1. GaAlNSb in P3m1, trigonal: GGA-PBEsol near-Fermi-level density of states (DOS, window half-width ≈ 0.2 eV) 0.376 states/eV per atom, Fermi velocity averaged over the Fermi surface 5.436 10⁵ m/s
2. Ni5Cu in P-6m2, hexagonal: DFT-LDA near-Fermi-level density of states (DOS, window half-width ≈ 0.2 eV) 1.648 states/eV per atom, DOS spin polarization near EF -75.84 %, maximum site-projected spin moment 0.618 Bohr magnetons, magnetocrystalline anisotropy energy (positive for an easy axis) -0.019 meV per atom, Ku -0.295 MJ/m³, orbital magnetic moment of the most magnetic element 0.041 Bohr magnetons